Task: estimate the MS0 result for neutral V_I (site 2 of 2) in TlLaNa2I6 [R3] (supercell of 30 atoms).
Answer: theoretical maximum gap around the Fermi energy 2.319 eV and theoretical occupied-unoccupied gap 0.869 eV

Q: What does PBEsol give for the (100) surface of SrAgGe3 [I4mm] (4.5 Å film)?
A: The E_vac − EF is 4.18 eV.

Task: estimate the PBEsol result for WTaPt2 [C2/m].
Answer: theoretical energy band gap 0.00 eV

Q: What does HSE06 give for the (110) surface of Ba2LuWO6 [Fm-3m] (11.7 Å film)?
A: The N(E) within ~0.2 eV of EF is 0.328 states/eV per atom.

Task: estimate the r²SCAN+rVV10 result for Ga3AlMn3YO12 [R-3] (remark: not the ground state).
Answer: volume per atom 9.7 Å³ per atom

Q: What does SOGGA give for the (100) face of SnMgK2Te4 [I-42m] (4.3 Å thick layer)?
A: The theoretical direct band gap is 1.763 eV.

Task: estimate the r2SCAN result for neutral B_i in Ni2B [Pnma] (supercell of 24 atoms).
Answer: maximum change in position of a host atom 0.615 Å

Task: estimate the HSEsol result for the (100) face of AlPtCa [Pnma] (14.2 Å thick layer) (remark: doubtful: it includes the strain energy of another functional's geometry).
Answer: surface energy γ 1.33 J/m²

Q: What does r2SCAN give for a neutral Sb interstitial in Ti6CSb2 [P-62m] (27-atom cell, from the pure elements)?
A: The defect formation energy is 1.07 eV.

Q: What does LDA give for the (11-20) face of Cd2NaCsSb2 [P-3m1] (9.7 Å thick layer)?
A: The E_vac − E_CBM is 3.16 eV.

Task: estimate the r2SCAN result for Ge substituting for Sn (next to 4 S and 2 Se) in Pb2Sn2S3Se [Pm] (1 in 8) (remark: doubtful: it includes the strain energy of another functional's geometry).
Answer: substitutional energy 0.53 eV

Q: What does HISS give for the (001) face of Ni3CoFe [Cmcm] (5.2 Å thick layer) (remark: doubtful: it includes the strain energy of another functional's geometry)?
A: The surface energy γ is 1.42 J/m².

Q: What does SCAN+rVV10 give for the (001) face of ZnAs2 [P4_32_12] (14.5 Å thick layer)?
A: The E_vac − E_VBM is 4.97 eV.

Task: estimate the HISS result for neutral V_N in TaZr3C2N2 [R-3m] (supercell of 32 atoms).
Answer: N(E) within ~0.4 eV of EF 0.234 states/eV per atom

Task: estimate the HSE06 result for the (010) surface of ZnSnAsSb [Cc] (12.9 Å film).
Answer: theoretical direct band gap 1.092 eV

Task: estimate the r²SCAN+D3(BJ)-ATM result for Al2GaAsSb2 [I-4m2].
Answer: volume per atom 26.6 Å³ per atom